{"compound": "MgY2Ag", "space_group": "Amm2", "method": "GGA-PBEsol", "density of electronic states g(E) within roughly 0.2 eV on either side of the Fermi level [states/eV per atom]": 1.199, "Fermi velocity averaged over the Fermi surface [10⁵ m/s]": 2.403, "energy relative to the P4/mmm phase [meV per atom]": 84.32}
{"compound": "B20 MnSi", "space_group": "P213", "system": "+1.5% uniaxial strain along [001], other dimensions held", "measured": "unstrained MnSi (cubic B20, P213): ordered moment 0.4 μB (for Mn, helimagnetic ordered state)", "method": "EV93", "density of electronic states g(E) within roughly 0.2 eV on either side of the Fermi level [states/eV per atom]": 0.531, "spin polarization near the Fermi level [%]": -67.22, "largest single-site spin moment (m_max) [μB]": 1.078}
{"compound": "La4O3", "space_group": "I4/mmm", "method": "r²SCAN", "density [g/cm3]": 7.225, "mean NN distance [Å]": 2.559, "a [Å]": 5.129, "unit cell dimension c [Å]": 10.55, "mean distance between the La site and its first-shell neighbors [Å]": 2.580}
{"compound": "Mg2CdHg2Te5", "space_group": "C222_1", "method": "r2SCAN+rVV10", "V/N [Å3/atom]": 34.1}
{"compound": "Cu2ZnGa2S5", "space_group": "Cm", "method": "HSE", "calculated energy gap [eV]": 1.72}
{"compound": "HfZr3Co4Ni4In4", "space_group": "P-43m", "method": "LDA", "remark": "doubtful: it includes the strain energy of another functional's geometry", "formation energy from the elements [eV/atom]": -0.36}
{"compound": "CBr3F3Si", "space_group": "C2/m", "method": "HSE06+D3", "density [g/cm3]": 2.770, "mean NN distance [Å]": 1.733, "a [Å]": 12.26, "unit-cell edge length b [Å]": 9.920, "unit cell dimension c [Å]": 6.666, "∠(a, c) of the conventional cell [degrees]": 95.09}
{"compound": "NbO3", "space_group": "P2_1/m", "method": "rev-vdW-DF2", "formation energy from the elements [eV/atom]": -2.23}
{"compound": "Ir3Fe3Cu2", "space_group": "Cmmm", "system": "-3.6% biaxial strain parallel to (001), zero out-of-plane strain", "method": "HSE", "density of electronic states g(E) within roughly 0.2 eV on either side of the Fermi level [states/eV per atom]": 0.336, "spin polarization near the Fermi level [%]": -12.75, "largest single-site spin moment (m_max) [μB]": 3.477}
{"compound": "TiRhP", "space_group": "Pnma", "system": "at the lattice parameters of ZrRhP", "method": "HSEsol", "calculated energy gap [eV]": 0.00}
{"compound": "La5Cd2Sn", "space_group": "I4/mcm", "method": "GGA-PBEsol", "formation energy from the elements [eV/atom]": -0.37}
{"compound": "NaCrS2", "space_group": "P-3m1", "method": "r2SCAN-L", "net magnetic moment μ [μ_B/atom]": 0.75}
{"compound": "LaRh2Si2", "space_group": "I4/mmm", "method": "PET-OMat-S (machine-learned potential)", "formation energy from the elements [eV/atom]": -1.07}
{"compound": "AgSc2CSn", "space_group": "P4/mmm", "system": "at the lattice parameters of MgSc2CSn", "method": "BEEF-vdW", "density of electronic states g(E) within roughly 0.2 eV on either side of the Fermi level [states/eV per atom]": 0.420, "Voigt–Reuss–Hill shear modulus [GPa]": 53.43, "VRH-averaged elastic modulus E [GPa]": 134.8, "C11 [GPa]": 183.5, "C12 [GPa]": 45.28, "C13 [GPa]": 53.43}
{"compound": "Ta5WCo4", "space_group": "P4/mmm", "method": "GAM", "remark": "doubtful", "density of electronic states g(E) within roughly 0.2 eV on either side of the Fermi level [states/eV per atom]": 1.295}
{"compound": "CsInVCl6", "space_group": "P312", "system": "spins parallel", "method": "GGA-PBEsol", "net magnetic moment μ [μ_B/atom]": 0.33}
{"compound": "Nb3Si5C8", "space_group": "P3m1", "method": "vdW-DF2", "density of electronic states g(E) within roughly 0.4 eV on either side of the Fermi level [states/eV per atom]": 0.354}
{"compound": "Mn2FePtNi8", "space_group": "Cm", "system": "(100)-plane biaxial strain: -1.6%", "method": "GGA-PBEsol", "density of electronic states g(E) within roughly 0.4 eV on either side of the Fermi level [states/eV per atom]": 0.902, "spin polarization near the Fermi level [%]": -2.28, "largest single-site spin moment (m_max) [μB]": 3.159, "strain energy E_s [meV per atom]": 7.725, "mean biaxial stress (tension positive) [GPa]": -6.996}
{"compound": "MgCd5Se6", "space_group": "P-62m", "method": "r²SCAN", "formation energy from the elements [eV/atom]": -0.78}
{"compound": "AgZn5", "space_group": "Cmmm", "system": "(001)-plane biaxial strain: -1.2%", "method": "GGA-PBEsol", "density of electronic states g(E) within roughly 0.2 eV on either side of the Fermi level [states/eV per atom]": 0.294, "mean biaxial stress (tension positive) [GPa]": -1.829}
{"compound": "Nb3Ag4", "space_group": "I4/mmm", "method": "SG4", "V/N [Å3/atom]": 17.1}
{"compound": "LiBa2CuP2", "space_group": "P-6m2", "method": "HSE", "a [Å]": 4.349, "unit cell dimension c [Å]": 8.881, "density [g/cm3]": 4.648, "mean NN distance [Å]": 2.791}
{"compound": "CoRh6Pd", "space_group": "P4/mmm", "method": "GGA-PBEsol", "density of electronic states g(E) within roughly 0.4 eV on either side of the Fermi level [states/eV per atom]": 1.485, "Voigt–Reuss–Hill shear modulus [GPa]": 138.9, "VRH-averaged elastic modulus E [GPa]": 355.3, "largest normal-mode wavenumber at the simulation cell's Brillouin-zone center [cm⁻¹]": 247.0, "largest single-site spin moment (m_max) [μB]": 1.687, "Poisson's ratio (Voigt–Reuss–Hill average)": 0.279}
{"compound": "LuInOSe2", "space_group": "P4/nmm", "method": "PBEsol+D3(BJ)", "remark": "doubtful", "hole effective mass (harmonic mean over directions) [mₑ]": 0.857}
{"compound": "SnZnSe2", "space_group": "I-42d", "method": "PBEsol0", "V/N [Å3/atom]": 24.7}
{"compound": "EuPd6Bi", "space_group": "Cmmm", "method": "GGA-PBEsol", "calculated energy gap [eV]": 0.00}
{"compound": "RbK3Ga4H4", "space_group": "Pm", "method": "M05-2X", "calculated energy gap [eV]": 1.58}
{"compound": "Ag3BiO4", "space_group": "Fmm2", "method": "GGA-PBEsol", "V/N [Å3/atom]": 16.8}
{"compound": "Sn3Pb3STe5", "space_group": "Cm", "system": "-0.8% biaxial strain in the (001) plane", "method": "HSE", "V/N [Å3/atom]": 32.3}
{"compound": "Al6W5Ru", "space_group": "Immm", "method": "PET-OMat-S (machine-learned potential)", "lowest optical phonon frequency at Γ (imaginary shown as negative) [cm⁻¹]": 72.12}
{"compound": "MgSc2SiO6", "space_group": "P-6m2", "method": "SevenNet-0 (machine-learned potential)", "V/N [Å3/atom]": 11.1}
{"compound": "VAu5Ag2", "space_group": "I4/mmm", "method": "GGA-PBEsol", "net magnetic moment μ [μ_B/atom]": 0.32}